Computed values

Within DD-RSH-CAM, an interstitial O atom in CdMg3Te4 (space group P-43m) (chemically ordered alloy) (remark: a lower state may be missing; this method missed its lab check) is found to have a most positive thermodynamically stable charge state of 1 e and a lowest stable defect charge state of -2 e.